r²SCAN run on famatinite-type InGa3P4 (I-42m), (102) slab finished: E_surf = 0.84 J/m^2
r²SCAN run on cubic N1 Ti3 Zr1 (Pm-3m), (100) slab finished: E_surf = 1.67 J/m^2
r²SCAN run on Ca2Zn7Ga (Amm2), (100) surface finished: E_surf = 1.03 J/m^2
r²SCAN+rVV10 run on tetragonal Ag1 In1 Se3 Zn1 (I-42d), (001) slab finished: E_surf = 0.57 J/m^2
r²SCAN+U+rVV10 run on hexagonal Br3 Rh1 (P6_3/mcm), (11-20) slab finished: E_surf = 0.15 J/m^2
r²SCAN run on monoclinic Os1 Ti5 (C2/m), (011) slab finished: E_surf = 2.26 J/m^2
r²SCAN+rVV10 run on YScSe2 (R3m), (01-15) surface finished: E_surf = 0.92 J/m^2
r²SCAN+rVV10 run on Zn3MnSe4 (P-43m), (211) surface finished: E_surf = 0.79 J/m^2